Simulation summary

At the LAK with a full core hole on r²SCAN geometries level, an O atom (neighbours Ga at 1.89 Å (which has 4 O), Ga at 1.91 Å (4 O), Zn at 1.95 Å (4 O); 2.12 Å from the defect) at an O vacancy (charge +2; the missing O was bonded to 2 In and 1 Ga; nearest metals Ga at 2.0 Å, In at 2.4 Å, Zn at 2.8 Å, Ga at 2.8 Å and In at 2.8 Å) in amorphous InGaZnO4 of low density (4.75 g/cm³) (1 eV broadening, energy scale calibrated to ZnO's measured peak) (remark: not checked against measurements; a learned potential made the glass; includes a lasting rearrangement of the glass) shows a maximum cross-section σ$_{max}$ of the 1st of 3 O K-edge absorption peaks of 1.01 Mb, an absolute height of the 2nd of 3 peaks in the oxygen K-edge absorption spectrum of 0.89 Mb and an O K-edge absorption cross section at the 3rd of 3 peaks of 0.44 Mb.